Crystal; Symmetry; Case; Theory; Remark; Result
ZrNi4Zn; F-43m; neutral Zr on the Zn site, periodic cell with 24 atoms; DFT (LDA); -; density of states within about 0.4 eV of the Fermi level 0.711 states/eV per atom
TiMo2ReS8; Pmm2; Se substituting for S (next to 2 Mo and 1 Ti), 1 in 16; GFN1-xTB (tight binding); -; density of states within about 0.4 eV of the Fermi level 0.572 states/eV per atom
fluorite-type platinum dialuminide; -; neutral Pt-site vacancy, periodic cell with 48 atoms; DFT (LDA); doubtful; density of states within about 0.4 eV of the Fermi level 0.376 states/eV per atom
PdNi; C2/m; Ag incorporated on the Ni sublattice, dopant: Ag, 12.5%; DFT-PBE; -; "density of states within about 0.4 eV of the Fermi level 1.365 states/eV per atom; spin polarisation near the Fermi level -62.60 %; net spin moment of the cell 7.27 μB; largest spin moment on one atom 0.817 μB"
vacancy-ordered double perovskite Rb2WCl6; -; -; rSCAN; doubtful; density of states within about 0.4 eV of the Fermi level 0.778 states/eV per atom
rhombohedral elemental antimony; R-3m; substitutional Ge, dopant: Ge, 12.5%; MS2; doubtful; density of states within about 0.4 eV of the Fermi level 0.339 states/eV per atom
CoNiGeSi3; R3m; -; AM05; -; density of states within about 0.4 eV of the Fermi level 0.247 states/eV per atom
ordered Zr0.5Ti0.5Si; Pmc2_1; Hf incorporated on the Zr sublattice, dopant: Hf, 25%; DFT-PBE; -; density of states within about 0.4 eV of the Fermi level 0.380 states/eV per atom
YRu3B2; P6/mmm; -; vdW-DF-cx; -; density of states within about 0.4 eV of the Fermi level 0.644 states/eV per atom
TaWN2; P3m1; -; DFT-PBEsol; -; density of states within about 0.4 eV of the Fermi level 0.628 states/eV per atom
NbWMo2S8; P3m1; neutral Mo vacancy (site 2 of 2), 36-atom cell; GFN1-xTB (tight binding); -; density of states within about 0.4 eV of the Fermi level 0.493 states/eV per atom
HfTi2N3; Immm; P incorporated on the N sublattice (site 2 of 2), dopant: P, 16.7%; r2SCAN+rVV10; -; density of states within about 0.4 eV of the Fermi level 0.399 states/eV per atom
ordered In0.5Ga0.5Te; R-3m; Pb incorporated on the In sublattice, substitution level 1/13; DFT-PBE; -; density of states within about 0.4 eV of the Fermi level 0.410 states/eV per atom
MoN (molybdenum mononitride); P6_3/mmc; -; RPBE; -; density of states within about 0.4 eV of the Fermi level 0.425 states/eV per atom
CuRh2N2Cl2; R3m; neutral Rh on the Cu site (3-fold site), periodic cell with 28 atoms; AM05; -; density of states within about 0.4 eV of the Fermi level 0.469 states/eV per atom
ordered NbS0.5Se1.5; -; two-dimensional crystal; WC; doubtful; density of states within about 0.4 eV of the Fermi level 0.670 states/eV per atom
ordered Ta0.5Nb0.5C; P1; -; DFT (r2SCAN); -; density of states within about 0.4 eV of the Fermi level 0.321 states/eV per atom
ordered Hf0.25Zr0.5Ti0.25Si; Pm; Nb incorporated on the Zr sublattice (site 1 of 2), dopant: Nb, 12.5%; DFT-PBE; -; density of states within about 0.4 eV of the Fermi level 0.355 states/eV per atom
Sc5N4P; R-3m; S incorporated on the N sublattice (site 1 of 2), substitution level 1/16; r2SCAN+D3(BJ)-ATM; -; density of states within about 0.4 eV of the Fermi level 0.153 states/eV per atom
La3Al11; Immm; Hf incorporated on the La sublattice (site 1 of 2), dopant: Hf, 16.7%; DFT (r2SCAN); -; density of states within about 0.4 eV of the Fermi level 0.373 states/eV per atom
Si5C3; P1; neutral Si-site vacancy (next to 4 C), periodic cell with 32 atoms; DFT (LDA); -; density of states within about 0.4 eV of the Fermi level 0.119 states/eV per atom
TiMo3S8; P-6m2; neutral Mo on the S site (site 2 of 4), periodic cell with 36 atoms; rev-vdW-DF2; -; density of states within about 0.4 eV of the Fermi level 0.198 states/eV per atom
HfZrMo3W; R3m; -; DFT-PBE; -; "density of states within about 0.4 eV of the Fermi level 0.576 states/eV per atom; energy of mixing from HfZrW4 and HfZrMo4 in the F-43m structure 2.050 meV/atom"
VCoSb; F-43m; Ta incorporated on the vanadium sublattice, substitution level 1/8; SCAN; doubtful; "density of states within about 0.4 eV of the Fermi level 0.757 states/eV per atom; spin polarisation near the Fermi level 92.85 %"